Calculated properties

TaN (space group Fm-3m), free-standing 0.47 nm thick (110) film, 3 atomic layers / RPBE on rescaled r²SCAN geometries (remark: functionals differ widely on its moments) / largest atomic magnetic moment: 0.00 μB